{"compound": "GaBa3Sb3(110) slab", "space_group": "#62", "system": "terminated by Ba over Sb, Ba (out of BaSb), Sb (out of BaSb), Ga, Ba, Sb, Ba, Sb, Ba, Sb and Ga", "method": "r²SCAN+rVV10", "azimuthally averaged tensile surface stress [N/m]": 0.4}
{"compound": "SmAgAs2", "space_group": "P4/nmm", "system": "(112) surface, ending in As over Sm", "method": "r²SCAN", "azimuthally averaged tensile surface stress [N/m]": 1.3}